First-principles data

## SnGe₂Si₃N₈ [#160], neutral Ge-on-Si antisite defect (Ge_{Si}), relative to the pure elements, supercell of 28 atoms
HSE06 results
remark: doubtful: it includes the strain energy of another functional's geometry
formation energy: 2.6 eV

## AlSr₃O₄H [#140], neutral Al-site vacancy (V_{Al}), relative to the pure elements, supercell of 36 atoms
r²SCAN+D4 results
formation energy: 12.1 eV

## barium magnesium bismuth hydride (BaMgBiH) [#156], neutral Bi interstitial (Biᵢ), relative to the pure elements, supercell of 32 atoms
r2SCAN results
formation energy: 3.7 eV

## magnesium cadmium mercury telluride (MgCd₄HgTe₆) [#8], neutral Cd-site vacancy (V_{Cd}) (site 3 of 4), relative to the pure elements, supercell of 36 atoms
vdW-DF results
remark: doubtful: it includes the strain energy of another functional's geometry
formation energy: 1.9 eV

## lithium copper titanium telluride (LiCu₃TiTe₄) [#215], neutral Li-on-Ti antisite defect (Li_{Ti}), relative to the pure elements, supercell of 36 atoms
r2SCAN results
remark: doubtful
formation energy: 2.1 eV

## MgScNb2N4 [P2/m], neutral Sc vacancy, 32-atom cell, from the pure elements
r2SCAN results
formation energy: 4.2 eV

## Ge2Bi3SbTe8 [P1], neutral Ge-on-Te antisite (site 8 of 8), 28-atom cell, from the pure elements
r²SCAN+rVV10 results
formation energy: 2.0 eV

## intermetallic Hf₂TaAu [#123], neutral Ta-on-Hf antisite defect (Ta_{Hf}), relative to the pure elements, supercell of 32 atoms
r²SCAN+rVV10+SOC results
remark: doubtful: it includes the strain energy of another functional's geometry
formation energy: 0.6 eV

## intermetallic La₂Ni₂Sn [#127], neutral La-site vacancy (V_{La}), relative to the pure elements, supercell of 30 atoms
r2SCAN results
formation energy: 3.4 eV

## Ti₄CO₅ [#2], neutral O-site vacancy (V_{O}) (site 3 of 3), relative to the pure elements, supercell of 30 atoms
SOGGA11 results
remark: doubtful: it includes the strain energy of another functional's geometry
formation energy: 4.5 eV

## ZnCdSeTe [#1], neutral Zn-site vacancy (V_{Zn}) (site 2 of 4), relative to the pure elements, supercell of 32 atoms
PBEsol+D3(BJ) results
remark: doubtful: it includes the strain energy of another functional's geometry
formation energy: 2.8 eV

## scandium gallium aluminum nitride (Sc₃GaAl₂N₆) [#164], neutral Ga-on-Sc antisite defect (Ga_{Sc}) (site 2 of 2), relative to the pure elements, supercell of 48 atoms
HSE06 results
remark: doubtful: it includes the strain energy of another functional's geometry
formation energy: 4.0 eV

## Ga₂NP [#8], neutral Ga-site vacancy (V_{Ga}) (site 1 of 4), relative to the pure elements, supercell of 32 atoms
WC results
remark: doubtful: it includes the strain energy of another functional's geometry
formation energy: 2.4 eV

## indium bismuth telluride (InBi₂Te₄) [#166], neutral Te-site vacancy (V_{Te}) (3-fold site), relative to the pure elements, supercell of 28 atoms
LDA results
remark: doubtful: it includes the strain energy of another functional's geometry
formation energy: 1.4 eV

## Ni₄La₂GeSi₃ [#115], neutral Si-site vacancy (V_{Si}) (4-fold site), relative to the pure elements, supercell of 30 atoms
HSE06 results
remark: doubtful: it includes the strain energy of another functional's geometry
formation energy: 2.1 eV

## zinc tin oxide (ZnSnO₃) [#30], neutral O-site vacancy (V_{O}) (site 4 of 4), relative to the pure elements, supercell of 40 atoms
PBEsol results
formation energy: 3.1 eV

## intermetallic Zr₅Al₂Sn [#69], neutral Zr-site vacancy (V_{Zr}) (14-fold site), relative to the pure elements, supercell of 32 atoms
r²SCAN-L results
remark: doubtful: it includes the strain energy of another functional's geometry
formation energy: 2.5 eV

## Al₂Ga₂AsSb₃ [#156], neutral Ga-on-Al antisite defect (Ga_{Al}) (site 2 of 2), relative to the pure elements, supercell of 32 atoms
r2SCAN results
formation energy: 0.1 eV

## CuIn5Se8 [C2], neutral Se vacancy (site 3 of 4), 28-atom cell, from the pure elements
PBEsol results
remark: doubtful
formation energy: 1.5 eV

## SrCaY4S8 [R3m], neutral S vacancy (next to 1 Ca, 1 Sr and 2 Y), 28-atom cell, from the pure elements
MACE-MPA-0 (machine-learned potential) results
formation energy: 4.1 eV

## SnGeSi₆ [#25], neutral Si-site vacancy (V_{Si}) (site 3 of 6), relative to the pure elements, supercell of 32 atoms
r2SCAN results
formation energy: 2.1 eV

## Bi₂Sb₄Se₄Te₅ [#1], neutral Sb-site vacancy (V_{Sb}) (site 2 of 4), relative to the pure elements, supercell of 30 atoms
LDA results
remark: doubtful: it includes the strain energy of another functional's geometry
formation energy: 2.0 eV

## barium platinum copper antimonide (Ba₂PtCuSb₂) [#187], neutral C at an interstitial site (Cᵢ), relative to the pure elements, supercell of 24 atoms
LDA results
remark: doubtful: it includes the strain energy of another functional's geometry
formation energy: 3.0 eV

## AgCu2GaS4 [Pmn21], neutral Cu vacancy, 32-atom cell, from the pure elements
optB88-vdW results
remark: doubtful: it includes the strain energy of another functional's geometry
formation energy: 1.8 eV

## tin germanide (Sn₃Ge₁₃) [#8], neutral Sn-site vacancy (V_{Sn}) (site 3 of 3), in the tin-rich limit, using a cell of 48 atoms
r2SCAN results
remark: doubtful: a label or description may not fit the structure that was computed
formation energy: 1.6 eV

## ZrPS [#12], neutral S-site vacancy (V_{S}), relative to the pure elements, supercell of 30 atoms
LDA results
remark: doubtful: it includes the strain energy of another functional's geometry
formation energy: 3.3 eV

## Pb₄SSe₃ [#44], neutral Se-site vacancy (V_{Se}) (site 1 of 2), relative to the pure elements, supercell of 32 atoms
PBEsol results
formation energy: 2.2 eV

## yttrium manganese platinum silicide (Y₂MnPt₃Si₄) [#115], neutral Si-on-Pt antisite defect (Si_{Pt}) (4-fold site), relative to the pure elements, supercell of 30 atoms
r2SCAN results
formation energy: 0.1 eV

## Al₂GeSiO₇ [#9], neutral O-site vacancy (V_{O}) (site 3 of 7), relative to the pure elements, supercell of 44 atoms
HSE06 results
formation energy: 6.5 eV

## lead zirconium titanium oxide (Pb₂ZrTiO₆) [#99], neutral Li at an interstitial site (Liᵢ), relative to the pure elements, supercell of 30 atoms
MACE-MPA-0+D3(BJ) (machine-learned potential) results
formation energy: -0.5 eV

## BiSF [#62], neutral F-site vacancy (V_{F}), relative to the pure elements, supercell of 24 atoms
vdW-DF2 results
remark: doubtful: it includes the strain energy of another functional's geometry
formation energy: 4.4 eV

## barium scandium antimonide (Ba₃Sc₂Sb₄) [#12], neutral Sb-site vacancy (V_{Sb}) (3-fold site), relative to the pure elements, supercell of 36 atoms
MACE-MPA-0 (machine-learned potential) results
formation energy: 3.2 eV